Compound & Theory & Interfacial energy γ [J m-2] \\
\hline
AgZn on top of AlGaN₂(0001) & r²SCAN & 1.00 \\